Calculated properties

Q: What does PET-OMat-S (machine-learned potential) give for NiCuIn4 (I422)?
A: The frequency of the lowest Γ-point optical mode (negative values denote imaginary frequencies) is 71.62 cm^-1.